Within r²SCAN, CaAs (P$\bar{6}$2m, no. 189) is found to have an incompressibility of 50 GPa. Experimentally, BaCl2 (Pnma) has a bulk modulus of 47.2 GPa. orthorhombic BaCl$_{2}$ (Pnma, no. 62) was studied in r²SCAN, where its incompressibility equals 33 GPa. half-Heusler LiInSn (F$\bar{4}$3m, no. 216) was studied in r²SCAN+rVV10, where its incompressibility equals 42 GPa. Mg$_{2}$Pt$_{3}$Al (P4/mmm, no. 123) was studied in r²SCAN, where its incompressibility equals 152 GPa. VW$_{2}$Ir$_{4}$Ga (Pmm2, no. 25) was studied in r²SCAN, where its incompressibility equals 298 GPa. Within r²SCAN+rVV10, Th3P4-type Nd$_{3}$Se$_{4}$ is found to have an incompressibility of 80 GPa. CeInGaH (P3m1, no. 156) was studied in r²SCAN, where its incompressibility equals 62 GPa. Within r²SCAN, Ta2Ni3Si (P63/mmc) (no spin) is found to have an incompressibility of 247 GPa. Within r²SCAN, CaLu$_{4}$ON$_{4}$ (P4/nmm, no. 129) is found to have an incompressibility of 169 GPa. Within r²SCAN, YB$_{3}$C$_{3}$ (R$\bar{3}$c, no. 167) is found to have an incompressibility of 165 GPa. Ba5(O2)4(OH)2 (P1) was studied in r²SCAN, where its incompressibility equals 59 GPa. Within r²SCAN, ScTi$_{2}$Al$_{7}$ (Cmmm, no. 65) is found to have an incompressibility of 107 GPa. cubic K2LiAlF6 (Fm-3m) was studied in r²SCAN, where its incompressibility equals 58 GPa. Within r²SCAN, HfTi$_{4}$P$_{5}$ (R$\bar{3}$m, no. 166) is found to have an incompressibility of 145 GPa. RbGeSi$_{2}$As$_{3}$ (Cmc2$_{1}$, no. 36) was studied in r²SCAN, where its incompressibility equals 24 GPa. MgMn(BO$_{3}$)$_{2}$ (R$\bar{3}$, no. 148) was studied in r²SCAN+U, where its incompressibility equals 162 GPa. When TiN (rock-salt, Fm-3m) is measured, the bulk modulus is 318 GPa. Within r²SCAN, TiN (P6$_{3}$/mmc, no. 194) is found to have an incompressibility of 292 GPa. YOsB (Pnma) (no spin) was studied in r²SCAN, where its incompressibility equals 98 GPa. Within r²SCAN, KInTe$_{2}$ (I4/mcm, no. 140) is found to have an incompressibility of 19 GPa. Within r²SCAN, NiBe$_{7}$B (R3m, no. 160) is found to have an incompressibility of 139 GPa. CeYCSe (R3m, no. 160) was studied in GGA-PBE, where its incompressibility equals 91 GPa. Within r²SCAN, Pt2NiGa (I4/mmm) is found to have an incompressibility of 217 GPa. Within GGA-PBE, HfTiMo$_{4}$ (F$\bar{4}$3m, no. 216) is found to have an incompressibility of 194 GPa. CsNa$_{2}$Bi (P6$_{3}$/mmc, no. 194) was studied in r²SCAN+rVV10, where its incompressibility equals 16 GPa.